Calculated properties

Task: estimate the transition-state theory on HSE06-D3(BJ)//r2SCAN+rVV10 result for MoO2Cl2 adsorbed on a full inhibitor layer of (dimethylamino)trimethylsilane (bound by SiMe3(NMe2) + H* → SiC3H9* + C2H7N; 3.1 per nm²) on m-HfO2(-111) with surface hydroxyls present as bridging OH (2.3 nm⁻²) and terminal OH (2.3 nm⁻²) (surface cell area 1.31 nm²) (remark: not checked against measurements; with estimated vibrations).
Answer: decadic logarithm of the molecular desorption rate constant in s⁻¹ at 250 °C 12.8